Calculations on In on Hf's site next to In on Hf's site in monoclinic HfO2 in P21/c (charge -1, spin 1/2, about C1 symmetry, nucleus: Hf with 7 O at 2.04 to 2.27 Å, 4.78 Å from the atom with the most spin) with PBEsol on HSE06 geometries (remark: this charge is never the stable one; the isotropic part lacks core polarization) yield a ¹⁷⁷Hf isotropic hyperfine parameter a_iso of 0.79 MHz and a dipolar ¹⁷⁷Hf hyperfine coupling constant T (A∥ = a_iso + 2T) of 0.90 MHz.